Task: estimate the HSE06 ΔSCF on r2SCAN+rVV10 geometries result for a surface Zn atom (bonded to 4 O; 2.6 Å below the adsorbate-free surface's top heavy atom) beside the adsorbed product of the step O-H* + O-Mg(C5H5)* → (O)2Mg* + CpH (earlier: MgCp2 binds at O-H and loses Cp as CpH) on non-crystalline InGaZnO4 carrying 6.9 OH per nm² of surface (surface coverage 0.86 nm⁻²) (remark: its lab check passed, but had no case like this; one small patch, and a learned potential made the glass; the surface is metastable, as it has a lower form; its calibration, in a metal, may not carry over; the product may have lower forms).
Answer: Zn 2p3/2 core ionization energy (relative to the vacuum level of the surface with no adsorbate, calibrated using one experimental peak) 1026.48 eV